Computed values

Task: estimate the r²SCAN result for Fe3CrLi4O8 in P2/m (-0.8% biaxial strain in the (001) plane).
Answer: cell volume per atom 9 Å^3/atom

Task: estimate the PET-OMat-S (machine-learned potential) result for Al2CrNb3C2 in P3m1.
Answer: bulk modulus B 160 GPa